Simulation summary

tetragonal BF2 in P4_2/mnm, No. 136 | r2SCAN | calculated band-gap energy 0.00 eV
cubic Ba4P2S in Fd-3m, No. 227 | HSE06 | calculated band-gap energy 1.80 eV
monoclinic Sc3AlN4 in P2/m, No. 10, biaxially strained by +0.75% in the (100) plane | r2SCAN | calculated band-gap energy 0.64 eV
Ag8Sn in I4/mmm | LAK | calculated band-gap energy 0.00 eV
hexagonal GeAs2O7 in P6_3/m, No. 176, fixed SiAs2O7 cell | HSE06 | calculated band-gap energy 5.26 eV
6H-silicon carbide in P6_3mc, No. 186, initial symmetry P63mc, configuration 1 | HSE06 | calculated band-gap energy 2.91 eV [observed: band gap = 3.02 eV (6H, 298 K)]
orthorhombic ZrTi2Pt2NiGe3 in Imm2, No. 44 | PBEsol | calculated band-gap energy 0.80 eV
monoclinic Sn3Cd3STe5 in Cm, No. 8 | AM05 | calculated band-gap energy 0.00 eV
tetragonal Rh5Au in P4/mmm, No. 123, fixed Rh5Ni cell | PBEsol+SOC | calculated band-gap energy 0.00 eV
tetragonal FrRb2SbTe4 in I-42m, No. 121 | HSE06 | calculated band-gap energy 1.60 eV
tetragonal Na2ZnSiSe4 in I-42m, No. 121 | WC | calculated band-gap energy 0.91 eV
thortveitite-type indium disilicate, ε_[001] = -0.8%, uniaxial | BEEF-vdW | calculated band-gap energy 3.12 eV
monoclinic HfZrSn2S8 in P2/m, No. 10, [100]–[010] shear strain: +4.5% | PBEsol0 | calculated band-gap energy 1.63 eV
Y3Si2C2 in I4/mmm | HISS | calculated band-gap energy 0.00 eV
tetragonal BaCu2O2 in I4_1/amd, No. 141, +3% (110) biaxial strain, out-of-plane dimension fixed | HSE06 | calculated band-gap energy 2.86 eV
tetragonal Na2PbF2I4 in I4/mmm, No. 139 | LDA (remark: doubtful: the gap is so narrow that the bands may be crossed or inverted) | calculated band-gap energy 0.13 eV
tetragonal Pd20AgAu3 in I4/mmm, No. 139, ε_[110] = +2.4%, uniaxial | TM | calculated band-gap energy 0.00 eV
vacancy-ordered double perovskite Rb2SeBr6 in Fm-3m, at 8 GPa | LDA | calculated band-gap energy 1.17 eV
tetragonal BeGa2Te4 in I-4, No. 82, biaxially strained by +1% in the (001) plane | r2SCAN | calculated band-gap energy 1.27 eV
Y2Sc2O in P4/mmm, at 6 GPa | LAK | calculated band-gap energy 0.00 eV
monoclinic CuCaAlSe3 in Cm, No. 8 | B3LYP | calculated band-gap energy 2.19 eV
tetragonal LaScOS2 in P4/nmm, No. 129, fixed LaScOSe2 cell | HSE06 | calculated band-gap energy 1.52 eV
monoclinic SrAuO2 in C2/m, No. 12, -1.5% strain along [010], no Poisson relaxation | GW (G0W0@LDA) | calculated band-gap energy 3.06 eV
orthorhombic IrTl2BiO8 in Cmmm, No. 65 | LDA | calculated band-gap energy 0.00 eV
tetragonal ThCuSbO in P4/nmm, No. 129 | r2SCAN | calculated band-gap energy 0.00 eV
monoclinic AuIn in P2_1/m, No. 11 | BLYP | calculated band-gap energy 0.00 eV [observed: AuIn (phase not stated): band gap = 0 eV (a metal, no gap)]
Ni7SiAs2 in I4/mmm | r2SCAN | calculated band-gap energy 0.00 eV
tetragonal Hf4MnRh3 in P4/mmm, No. 123, ε_[110] = +2.4%, uniaxial | PBEsol | calculated band-gap energy 0.00 eV
InAlSb2 in P3m1 | HSE06 | calculated band-gap energy 1.08 eV
monoclinic C7H5IO2 in P2_1, No. 4 | HSE06+D3(BJ) | calculated band-gap energy 3.14 eV
cubic CrRh3 in Pm-3m, No. 221, spin-parallel state | HSE06 | calculated band-gap energy 0.00 eV
orthorhombic aluminum tetraoxycarbide in Cmc2_1, No. 36 | r2SCAN | calculated band-gap energy 4.36 eV